Simulation summary

Calculations on orthorhombic Sm₂YMn₄Sn₄ (Immm, No. 71) with PBEsol+SOC yield a net magnetic moment μ of 2.26 μB per atom.

Calculations on CBrN (Imm2, No. 44) with r2SCAN+D4 yield an average volume per atom of 24.4 Å3/atom.

With HSE06, we obtain for Y4SeO2 (R-3m) an average volume per atom of 19.5 Å3/atom.

Calculations on NbSnS$_3$Se (P3m1, No. 156) (on the lattice of NbPtS3Se) with HSE06 yield a DOS within ~0.2 eV of E$_F$ of 0.297 states/eV per atom.

With evGW@r2SCAN, we obtain for RbHg$_2$InTe$_4$ (I222, No. 23) a theoretical min. direct gap of 2.694 eV.

Calculations on Mn3Ni (I4/mmm) with PET-OMat-S (machine-learned potential) (remark: without LO-TO splitting) yield a highest-frequency Γ mode without LO–TO splitting of 257 cm^-1.

With SevenNet-0 (machine-learned potential), we obtain for PtSTe (F-43m, No. 216) a longitudinal sound velocity v$_l$ (polycrystalline) of 1.883 km s⁻¹, a polycrystalline shear wave velocity of 0.649 km s⁻¹ and a Θ$_D$ (elastic) of 75.71 K.

Calculations on VPt$_3$Se$_6$Te$_2$ (P3m1, No. 156) with LDA (remark: doubtful: it includes the strain energy of another functional's geometry) yield an E$_{form}$ of -0.41 eV atom⁻¹.

With PBEsol+SOC, we obtain for Ba$_2$CoAu (R3m, No. 160) a DOS within ~0.2 eV of E$_F$ of 1.483 states/eV per atom, a maximum spin magnetic moment on a single atom of 1.198 μB and a maximum magnitude of the site-projected orbital moment of 0.176 μB.

Calculations on ordered SrSe$_{0.25}$Te$_{0.75}$ (Cmmm, No. 65) (-1.2% uniaxial strain along [100]) with BLYP+D3 yield a hole effective mass (harmonic mean over directions) of 0.373 m₀.

Calculations on ordered Mg$_{0.5}$Zn$_{0.5}$O (Pmmn, No. 59) with r2SCAN (remark: doubtful: it includes the strain energy of another functional's geometry) yield an E$_{form}$ of -2.30 eV atom⁻¹.

Calculations on CoAu$_6$In$_2$ (C2/m, No. 12) with BLYP (remark: doubtful: it includes the strain energy of another functional's geometry) yield an E$_{form}$ of 0.13 eV atom⁻¹.

Calculations on Ta$_3$NbFe$_4$Co$_4$Ga$_4$ (P-43m, No. 215) (+3% biaxial strain in the (111) plane, other dimensions held) with PBEsol (remark: doubtful) yield an E(ε) − E(0) of 34.70 meV atom⁻¹.

Calculations on Cd$_2$HfZrN$_4$ (Imma, No. 74) (Imma order with 62% unlike pairs) with TASK yield a theoretical VBM–CBM gap of 0.00 eV.

Calculations on NiPt$_2$PdSi$_4$ (Pm, No. 6) with SevenNet-l3i5 (machine-learned potential) yield a lowest Γ-point phonon frequency excluding acoustic modes (imaginary reported as negative) of 37.60 cm^-1.

Calculations on Zr$_4$Ti$_4$Ag$_3$Au (I4mm, No. 107) with PBEsol yield an E$_{form}$ of -0.16 eV atom⁻¹.

Calculations on NiZrO$_3$ (R-3, No. 148) with HSE06 (remark: doubtful) yield an electron effective mass of 1.50 m₀.

Calculations on Cs$_2$CuBiCl$_6$ (I4/mmm, No. 139) (on the lattice of Cs2CuAuCl6) with r2SCAN yield a single-crystal elastic constant C33 of 33.57 GPa, a single-crystal elastic constant C44 of 12.75 GPa, a ν$_{VRH}$ of 0.332, a longitudinal sound velocity v$_l$ (polycrystalline) of 3.433 km s⁻¹, a polycrystalline shear wave velocity of 1.722 km s⁻¹ and a Θ$_D$ (elastic) of 189.0 K.

With HSE06, we obtain for Rb$_2$InBiBr$_6$ (R3, No. 146) a theoretical VBM–CBM gap of 2.26 eV.

With MS0, we obtain for Sc$_2$Y$_2$GaN$_5$ (R-3m, No. 166) an average volume per atom of 12.3 Å3/atom.

Calculations on Ag5Al4 (P-1) with r2SCAN yield an average volume per atom of 16.4 Å3/atom.

With r2SCAN, we obtain for Ca$_3$MgC$_4$N$_8$ (R-3m, No. 166) a theoretical VBM–CBM gap of 4.00 eV.

Calculations on Ba$_3$SrAu$_2$O (C2/m, No. 12) with PBEsol (remark: doubtful: it relaxed to a cell whose proportions differ from the given one's by over 8%) yield an average volume per atom of 31.1 Å3/atom.

Calculations on Hf3PdCoCuAl3 (P-6) with PBEsol yield a DOS within ~0.2 eV of E$_F$ of 0.380 states/eV per atom.